r2SCAN+rVV10 predicts that a (110) superlattice of perovskite SrTiO3 and CaTiO3 (2 and 2 cation planes in turn, stress-free, space group P-1, pseudocubic axes a ≤ b) (remark: this method missed its lab check; omits the quantum motion that keeps real SrTiO3 non-polar) has a soft-mode frequency along a of 68 cm-1, a soft-mode frequency along b of 57 cm-1, a soft-mode frequency along c of 84 cm-1, a soft-mode share of the ionic permittivity along a of 0.90, a soft-mode share of the ionic permittivity along b of 0.95 and a soft-mode share of the ionic permittivity along c of 0.43.
HSE06 gives interstitial O near the interface of amorphous SiO2 on amorphous InGaZnO4 (4.7 Å into the amorphous InGaZnO4 from interface 1, bonded to 1 In + 1 O + 1 Zn at charge +2, bonded to 1 Ga + 1 In + 1 Zn at charge -2) (remark: one site in one model; not converged with the cell's size; its depth differs with its charge; this method missed its lab check; includes rebonding) a mass-weighted displacement ΔQ between the charge states (+2/+1) of 17.7 amu^½ Å.
PBEsol on r2SCAN+rVV10 geometries gives a wurtzite Al0.67Sc0.33N(0001) film sandwiched between two Mo(110) electrodes under short-circuit boundary conditions (8 cation planes thick, ordered alloy with zigzag chains of the rarer cation, at +1% biaxial strain, bcc Mo strained to fit the film, abrupt single-domain model) (remark: the same calculation in HSE06 missed its lab check) an electron barrier (interface that the polarization points away from) of 0.71 eV, an electron barrier (interface that the polarization points toward) of 1.00 eV, a hole barrier (interface that the polarization points away from) of 1.93 eV and a hole barrier (interface that the polarization points toward) of 1.64 eV.
HSE06 on r2SCAN geometries predicts that Ga-site Be at an a-type TED in hexagonal GaN (gallium nitride) (space group P6_3mc) (Burgers vector 1/3⟨11-20⟩, line along [0001], glide plane (1-100), core structure: 5/7 ring, one defect per 10.4 Å of line) (remark: not checked against measurements) has a most stable charge state (at the core, Fermi level 51% of the way up the gap) of 1 e, a most stable charge state (in the bulk, Fermi level 51% of the way up the gap) of -1 e, a transition level above the bulk valence band (+1/-1, at the core) of 2.13 eV and a transition level above the bulk valence band (0/-1, in the bulk) of 0.39 eV.
rev-vdW-DF2 predicts that monolayer GaS on a polar monolayer of α-In2Se3-type Ga2Te3 (2×2 on √3×√3 cells, rotated by 30°, the polar layer strained to fit, the polar layer's dipole away from GaS, which lies on its sixfold side) (remark: not checked against measurements) has a conduction band offset (GaS's edge minus the polar layer's) of 1.165 eV and a conduction band edge of GaS relative to the vacuum below the polar layer of -3.281 eV.
PBEsol on r2SCAN geometries gives Bi on B's site in TiB2 (space group P6/mmm) (remark: not checked against measurements; may not be converged with the cell's size) a solution energy (against bulk Bi and bulk B) of 11.97 eV.
r2SCAN+rVV10 predicts that Mg cluster with 4 atoms on Ta(110) (lowest form found, unreacted with the surface) (remark: this method missed its lab check; a larger cell may hold a lower, longer shape) has a binding energy per atom against isolated adatoms (positive if bound) of -0.05 eV, an energy to detach one atom as an isolated adatom of -0.05 eV, an energy per atom relative to the bulk metal of -0.49 eV, a binding energy per atom against free atoms (positive if bound) of 2.31 eV and an energy to split into adsorbed clusters of 2 and 2 atoms of -0.09 eV.
HSE06 predicts that the point defect Pt_Al in alpha-alumina (space group R-3c) (charge -2, spin 1/2, about C1 symmetry, nucleus: O with 4 Al at 1.86 to 2.01 Å, 2.9 Å from the atom with the most spin) (remark: this charge is never the stable one) has an isotropic ¹⁷O hyperfine coupling a of -19.2 MHz, an axial ¹⁷O hyperfine coupling b (A∥ = a + 2b) of -3.44 MHz, a quadrupole coupling eQVzz/h of ¹⁷O of 2.37 MHz, a field-gradient asymmetry η of 0.29, a net spin on the atom (in its Voronoi cell) of 0.029 electrons and a net s spin on the atom (in its PAW sphere) of 0.002 electrons.
LAK on r2SCAN geometries gives an In atom (neighbours O at 2.11, 2.11, 2.15, 2.21 and 2.55 Å; H at 1.79 Å; nearest metal Ga at 3.10 Å; 1.79 Å from the defect) at interstitial H (charge -1; as H on metal; nearest metals In at 1.8 Å, In at 1.8 Å, Ga at 3.0 Å, Ga at 3.1 Å and In at 3.3 Å) in a-InGaO (In:Ga = 2:1) (remark: such values missed their lab check, which had only other elements; a learned potential made the glass; usually not the lowest form at this charge) a quadrupole coupling C_Q of ¹¹⁵In of 295 MHz and a field-gradient asymmetry η of 0.60.
HISS + one-dimensional multiphonon theory with HSE06 coupling gives the point defect V_Al in zinc-blende aluminum arsenide (net spin 2 μB at charge -1 and 1 μB at charge -2) (remark: the spin is unsure; from an extrapolated curve; other routes probably dominate; such values missed their lab check badly, and real capture can be far faster) a direct multiphonon capture cross-section at 300 K (hole capture at charge -2) of 1.1e-24 cm².
HSE06 on r2SCAN+rVV10 geometries predicts that a parallel bilayer of GaS in AbbA BccB stacking (under a vertical pressure of 8 GPa, sites lettered from the bottom, anions in capitals) (remark: not checked against measurements) has a valence band maximum relative to the vacuum above (at 0.12 of the way from Γ to M) of -6.038 eV, a share of the valence band maximum on layer 1 from the bottom of 50 %, a share of the valence band maximum on layer 2 from the bottom of 50 %, a conduction band minimum relative to the vacuum above (at M) of -3.685 eV, a share of the conduction band minimum on layer 1 from the bottom of 43 % and a share of the conduction band minimum on layer 2 from the bottom of 57 %.
optB88-vdW//rev-vdW-DF2 predicts that the reaction Zr(C2H5)Cp2Cl* → ZrCp2Cl* + C2H5* on Al-terminated D023-ZrAl3(110) (remark: this method puts whole depositions too far uphill) has a reaction energy (each species adsorbed separately) of -0.68 eV.